First-principles data

When PtS$_2$Se$_4$Sn$_2$ (P3m1) is calculated with rev-vdW-DF2, the formation energy per atom is -0.4 eV atom⁻¹.